Calculated properties

Calculations on BaLaFeTaO6 [I-4] (-2.4% uniaxial strain along [100]) with M06-SX yield a largest on-site spin moment of 3.694 μ_B. With PBEsol+SOC, we obtain for FeIn2BiO6 [R3] (remark: not the ground state) a largest on-site spin moment of 3.933 μ_B and a largest single-atom μ_orb (magnitude) of 0.025 μ_B. With optPBE-vdW, we obtain for Pu2O2S [P-3m1] a largest on-site spin moment of 4.966 μ_B. Calculations on VNiLa2O6 [R-3] (at 4.5 GPa) with r2SCAN+rVV10 yield a largest on-site spin moment of 1.632 μ_B. With MS0, we obtain for Fe2P2N3Br3 [P1] a largest on-site spin moment of 3.389 μ_B. With HSE06, we obtain for GaFeCr2N [P4/mmm] (-1.2% biaxial strain in the (001) plane) a largest on-site spin moment of 2.561 μ_B. Calculations on VZrSi2O7 [C2] (spins alternating (010) planes) with PBEsol yield a largest on-site spin moment of 2.481 μ_B and a ΔE with respect to the FM-initialized state of -6.90 meV per V atom. Calculations on Ir8ReMn [P4/m] (spins 120° spiral) with AM05 yield a largest on-site spin moment of 2.371 μ_B.